{"compound": "ordered Sn0.5Ge0.25Si0.25", "space_group": "No. 40", "system": "(100) surface, 8.5 Å film, hydrogen-capped", "method": "HSE06", "VBM depth below vacuum [eV]": 4.82}
{"compound": "PbPo", "space_group": "No. 225", "system": "(001) surface, 6.6 Å film", "method": "HSE12s", "VBM depth below vacuum [eV]": 4.62}
{"compound": "ScOI", "space_group": "No. 12", "system": "ultrathin sheet, 1 layer", "method": "LDA", "VBM depth below vacuum [eV]": 5.92}
{"compound": "Al2S3", "system": "sheet", "method": "HSE06", "VBM depth below vacuum [eV]": 7.60}
{"compound": "TaLaN2O", "space_group": "No. 57", "system": "(010) surface, 11.2 Å film", "method": "TM", "VBM depth below vacuum [eV]": 5.16}
{"compound": "Y2Ge3N4O3", "system": "slab cut parallel to the (100) plane, about 8 Å thick (on the ordered crystal's own axes), with As for the outermost N", "method": "MS-B86bl", "VBM depth below vacuum [eV]": 5.42}
{"compound": "AlBiO3", "space_group": "No. 54", "system": "(001) surface, 14.7 Å film", "method": "PBEsol", "VBM depth below vacuum [eV]": 5.90}
{"compound": "chalcopyrite CuBSe2", "space_group": "I-42d", "system": "(110) surface, 3.7 Å film", "method": "WC", "VBM depth below vacuum [eV]": 5.70}